Computed values

the aqueous equilibrium [Au(H2O)4]³⁺ + SO4²⁻ ⇌ [Au(SO4)(H2O)3]⁺ + H2O, ligand, in any protonation state: sulfate by r2SCAN-D4/SMD//B3LYP-D4 with 12 explicit outer waters (remark: the same calculation in ωB97M-V/SMD missed its lab check; the method's mean absolute error on like measurements is 1.9 log units) => log K for binding at 25 °C 9.7
C$_{5}$H$_{7}$O$_{2}$⁻ binding to [Y(H$_{2}$O)$_{8}$]³⁺ in water to give [Y(C$_{5}$H$_{7}$O$_{2}$)(H$_{2}$O)$_{6}$]²⁺ with release of 2 H$_{2}$O, ligand, in any protonation state: acetylacetonate by LC-ωPBE-D3(BJ)/SMD//B3LYP-D4 with no outer waters (remark: the same calculation in ωB97M-V/SMD missed its lab check; the method's mean absolute error on like measurements is 8.8 log units) => log K for binding at 25 °C 15.5
aqueous-phase complex formation equilibrium [Ru(H$_{2}$O)$_{6}$]³⁺ + CH$_{2}$N$_{5}$⁻ ⇄ [Ru(CH$_{3}$N$_{5}$)(OH)(H$_{2}$O)$_{4}$]²⁺ + H$_{2}$O, ligand, in any protonation state: 5-aminotetrazolate by LC-ωPBE-D3(BJ)/SMD//B3LYP-D4 with no outer waters (remark: the same calculation in ωB97M-V/SMD missed its lab check; the method's mean absolute error on like measurements is 8.8 log units) => log K for binding at 25 °C 23.7
formation of [Ni(C$_{5}$HF$_{6}$O$_{2}$)(H$_{2}$O)$_{4}$]⁺ from [Ni(H$_{2}$O)$_{6}$]²⁺ and C$_{5}$HF$_{6}$O$_{2}$⁻ with release of 2 H$_{2}$O in aqueous solution, ligand, in any protonation state: hexafluoroacetylacetonate by PBE0-D3(BJ)/SMD//B3LYP-D4 with 12 explicit outer waters (remark: the same calculation in ωB97M-V/SMD missed its lab check; the method's mean absolute error on like measurements is 2.2 log units) => log K for binding at 25 °C 8.6
aqueous equilibrium [Sr(H2O)9]²⁺ + C2H4O7P2⁴⁻ ⇌ [Sr(C2H4O7P2)(H2O)5]²⁻ + 4 H2O, ligand, in any protonation state: 1-hydroxyethane-1,1-diphosphonate by ωB97M-V/SMD//B3LYP-D4 with 12 explicit outer waters (remark: this method missed its lab check; the method's mean absolute error on like measurements is 1.8 log units) => log K for binding at 25 °C 9.3, Δ$_{r}$G° at 25 °C -53.3 kJ mol⁻¹
formation of [In(C$_{2}$H$_{3}$N)(H$_{2}$O)$_{5}$]³⁺ from [In(H$_{2}$O)$_{6}$]³⁺ and C$_{2}$H$_{3}$N in water with loss of H$_{2}$O, ligand, in any protonation state: acetonitrile by r2SCAN-D4/SMD//B3LYP-D4 with 12 explicit outer waters (remark: the same calculation in ωB97M-V/SMD missed its lab check; the method's mean absolute error on like measurements is 1.9 log units) => log K for binding at 25 °C -0.5
Cl⁻ coordination to aqueous [InCl$_{4}$(H$_{2}$O)$_{2}$]⁻ that releases H$_{2}$O and forms [InCl$_{5}$(H$_{2}$O)]²⁻ by r2SCAN-D4/SMD//B3LYP-D4 with 12 explicit outer waters (remark: the same calculation in ωB97M-V/SMD missed its lab check; the method's mean absolute error on like measurements is 1.9 log units) => log K for binding at 25 °C -7.2
aqueous-phase complex formation equilibrium [Al(H$_{2}$O)$_{6}$]³⁺ + C$_{2}$H$_{4}$NO$_{2}$⁻ ⇄ [Al(C$_{2}$H$_{5}$NO$_{2}$)(OH)(H$_{2}$O)$_{4}$]²⁺ + H$_{2}$O, ligand, in any protonation state: glycinate by PBE0-D3(BJ)/SMD//B3LYP-D4 with no outer waters (remark: the same calculation in ωB97M-V/SMD missed its lab check; the method's mean absolute error on like measurements is 8.8 log units) => log K for binding at 25 °C 19.9
aqueous ligand substitution [WF$_{5}$(H$_{2}$O)] + F⁻ → [WF$_{6}$]⁻ + H$_{2}$O by PBE0-D3(BJ)/SMD//B3LYP-D4 with no outer waters (remark: the same calculation in ωB97M-V/SMD missed its lab check; the method's mean absolute error on like measurements is 8.8 log units) => log K for binding at 25 °C 24.3
ligand exchange in water ([Co(H$_{2}$PO$_{4}$)(H$_{2}$O)$_{5}$]⁺ + H$_{2}$PO$_{4}$⁻ ⇄ [Co(H$_{2}$PO$_{4}$)$_{2}$(H$_{2}$O)$_{4}$] + H$_{2}$O), ligand, in any protonation state: phosphate by ωB97M-V/C-PCM//B3LYP-D4 with no outer waters (remark: the same calculation in ωB97M-V/SMD missed its lab check) => log K for binding at 25 °C 10.3
[CoCl(H$_{2}$O)$_{5}$]+ + Cl- = [CoCl$_{2}$(H$_{2}$O)$_{4}$] + H$_{2}$O (aqueous) by r2SCAN-D4/SMD//B3LYP-D4 with no outer waters (remark: the same calculation in ωB97M-V/SMD missed its lab check; the method's mean absolute error on like measurements is 8.8 log units) => log K for binding at 25 °C 7.0
formation of [Ni(C$_{5}$H$_{10}$NO$_{2}$S)(H$_{2}$O)$_{3}$]⁺ from [Ni(H$_{2}$O)$_{6}$]²⁺ and C$_{5}$H$_{10}$NO$_{2}$S⁻ with release of 3 H$_{2}$O in aqueous solution, ligand, in any protonation state: L-methioninate by ωB97M-V/C-PCM//B3LYP-D4 with no outer waters (remark: the same calculation in ωB97M-V/SMD missed its lab check) => log K for binding at 25 °C 21.7
the aqueous equilibrium [BiF3(H2O)2] + F⁻ ⇌ [BiF4(H2O)]⁻ + H2O by DLPNO-CCSD(T)/CBS//B3LYP-D4 plus ωB97M-V/SMD solvation with no outer waters (remark: the same calculation in ωB97M-V/SMD missed its lab check; the method's mean absolute error on like measurements is 9.5 log units) => log K for binding at 25 °C 12.9
the aqueous equilibrium [Ru(H2O)6]³⁺ + C2H4O7P2⁴⁻ ⇌ [Ru(C2H5O7P2)(OH)(H2O)3]⁻ + 2 H2O, ligand, in any protonation state: 1-hydroxyethane-1,1-diphosphonate by ωB97M-V/C-PCM//B3LYP-D4 with no outer waters (remark: the same calculation in ωB97M-V/SMD missed its lab check) => log K for binding at 25 °C 84.8
C$_{9}$H$_{6}$NO⁻ binding to [In(H$_{2}$O)$_{6}$]³⁺ in water to give [In(C$_{9}$H$_{6}$NO)(H$_{2}$O)$_{4}$]²⁺ with release of 2 H$_{2}$O, ligand, in any protonation state: 8-hydroxyquinolinate by r2SCAN-D4/SMD//B3LYP-D4 with 12 explicit outer waters (remark: the same calculation in ωB97M-V/SMD missed its lab check; the method's mean absolute error on like measurements is 1.9 log units) => log K for binding at 25 °C 14.3
the aqueous equilibrium [Cd(H2O)7]²⁺ + C6H4N3⁻ ⇌ [Cd(C6H4N3)(H2O)5]⁺ + 2 H2O, ligand, in any protonation state: benzotriazole by r2SCAN-D4/SMD//B3LYP-D4 with no outer waters (remark: the same calculation in ωB97M-V/SMD missed its lab check; the method's mean absolute error on like measurements is 8.8 log units) => log K for binding at 25 °C 7.8